Crystal, Symmetry, Case, Theory, Computed smallest direct gap [eV]
Cd2Hg4S3Se3, P3m1, +3.6% biaxial strain in the (0001) plane, HSE06 hybrid DFT, 0.396